Calculated properties

Lu2Sn2O7 [Fd-3m] by DD-r2SCANH with spin-orbit coupling -> computed E_gap 5.5 eV